[r2SCAN+rVV10] CaSnS2 in P2_1/m, #11: C11 = 82.6 GPa, C12 = 42.6 GPa, C13 = 22.8 GPa, C22 = 98.5 GPa, C23 = 20.0 GPa, C33 = 93.4 GPa